DFT results

| compound | symmetry | case | theory | remark | result |
|---|---|---|---|---|---|
| BaAuInO4 | C2/c | - | r2SCAN | - | ΔEf -1.63 eV atom⁻¹ |
| monoclinic SnZnCu₆ | P2₁/m | - | r2SCAN | - | density 9.05 g/cm3; density of states at the Fermi level 0.31 per eV per atom |
| monoclinic IrMnLa₂N₄ | P2₁/m | - | r2SCAN | - | ΔEf -0.85 eV atom⁻¹ |
| FePdSbO5 | Cc | - | r²SCAN+U+rVV10 | - | maximum local moment m_max 3.89 μ_B; magnetic polarization J 0.00 T; min(E_non-FM) − EFM -71 meV per magnetic atom |
| Cs2NaMo3O9F3 | R3 | (0001) surface | r²SCAN+rVV10 | - | specific surface energy 0.47 J/m^2 |
| monoclinic NbCo₂BaN₃ | P2₁/c | - | HSE06 | - | calculated lowest direct bandgap 0.97 eV; density 6.07 g/cm3 |
| Co2GeS4 | I-4 | - | r2SCAN | - | density 3.82 g/cm3; energy relative to competing phases 34 meV per atom; cohesive energy 4.04 eV atom⁻¹ |
| orthorhombic Ca₃TeSe₂ | Cmcm | - | r2SCAN | - | ΔEf -1.98 eV atom⁻¹ |
| orthorhombic Mo₂SnBa₂N₄ | Cmcm | - | r2SCAN | the magnetic order is undecided | net spin moment 0.13 μ_B/atom |
| triclinic LiC₃F₁₈P | P1̄ | - | r²SCAN+rVV10 | - | V/N 12.3 Å^3/atom |
| Mn2GaSi | P4/mmm | - | r2SCAN | - | net spin moment 0.00 μ_B/atom |
| rhombohedral Be₆MgC₂N₂ | R3m | - | r2SCAN | - | V/N 7.5 Å^3/atom |
| triclinic W₃Mg₂Na₁₂O₁₇ | P1̄ | - | HSE06 | - | calculated lowest direct bandgap 4.31 eV; calculated fundamental gap including spin–orbit effects 4.26 eV |
| monoclinic In₂Co₃P₄ | P2₁/m | - | r²SCAN+rVV10 | - | density 6.29 g/cm3; energy relative to competing phases 116 meV per atom; cohesive energy 4.14 eV atom⁻¹; density of states at the Fermi level 0.42 per eV per atom |
| monoclinic MoV₂Sr₃Ge₃ | P2₁/m | - | r2SCAN | - | calculated VBM–CBM gap 0.00 eV |
| Ge2Se3 | P-31m | no spin | r²SCAN+rVV10 | - | ΔEf -0.27 eV atom⁻¹ |
| monoclinic AgMoSi₂ | P2₁ | - | r2SCAN | - | ΔEf 0.10 eV atom⁻¹ |
| ZrMo2N4 | Pbcm | - | PET-MAD, harmonic, on a structure that the potential relaxed and DFT didn't | - | lowest zone-center optical phonon frequency (MLIP, imaginary shown as negative) 49 cm-1; maximum phonon frequency at Γ from a machine-learned interatomic potential (no NAC) 786 cm-1; lowest phonon frequency at cell-doubling wavevectors from a machine-learning potential (negative if imaginary) 32 cm-1; largest imaginary phonon frequency from a machine-learning potential (given as negative, 0 if none) 0 cm-1; MLIP maximum phonon frequency 786 cm-1; ⟨ωph⟩ (ML potential) 425 cm-1 |
| orthorhombic Pd₄NiCoSi₃ | Amm2 | double counting: fixed, bands: pbesol, kelvin: 600 | PBEsol+DMFT at 600 K with a fixed double counting, paramagnetic | - | DMFT gap in the paramagnetic phase 0.0 eV; DMFT mass enhancement 2.13; Sommerfeld parameter γ per f.u. in dynamical mean-field theory (DMFT) 33.0 mJ/(mol K²); largest screened local moment along one axis from paramagnetic DMFT 0.93 μ_B; largest DMFT instantaneous on-site magnetic moment (z component) 1.57 μ_B |
| orthorhombic Zr₂GeN₄ | Pmma | - | r2SCAN | - | net spin moment 0.00 μ_B/atom |
| rhombohedral Mn₇W₃Nb₃ | R3m | - | r2SCAN | - | maximum local moment m_max 2.93 μ_B; magnetic polarization J 0.00 T; abs((N_↑ − N_↓)/(N_↑ + N_↓)) at EF 0.00 % |
| Zr4V3CrAs4 | Pm | (101) surface | PBEsol | - | specific surface energy 1.99 J/m^2 |
| tetragonal Sn₂Nd₂Ca₂O | I4/mmm | - | PBEsol | - | shear modulus 30 GPa; Young's modulus 76 GPa |
| orthorhombic NiY₂SrO₅ | Immm | - | r²SCAN+U | - | net spin moment 0.00 μ_B/atom |
| monoclinic GdBrCl | Pm | (100) surface plane | r²SCAN+rVV10 | - | specific surface energy 0.10 J/m^2 |
| rhombohedral Ta₄C₃ | R3̄m | (011̄8) surface plane | r2SCAN | - | WF 3.63 eV |
| MnSO4·H2O | C2/c | - | r²SCAN+U | - | compression modulus 47 GPa |
| triclinic AlGaMnTe₃Se | P1 | - | r²SCAN+rVV10 | - | energy lowering from the most stable collinear to a spiral spin structure 0.0 meV per magnetic atom; fractional lowering of the spin-twist energy by competing exchange 35 %; spin-spiral turn angle between the closest neighbors that turn, measured from collinear alignment 0.00 °; spin rotation per unit length along the spiral propagation direction 0 ° per nm |
| Cu3HgMnSbO6 | P1 | - | r²SCAN+U | - | calculated VBM–CBM gap 0.44 eV |
| LiLaGe | P63mc | (11-20) surface | r2SCAN | - | WF 2.75 eV |
| orthorhombic Ni₃CuO₆ | Cmmm | - | r2SCAN | - | net spin moment 0.10 μ_B/atom |
| Sm2Cu3O6 | C2/m | - | r²SCAN+U | - | V/N 12.1 Å^3/atom |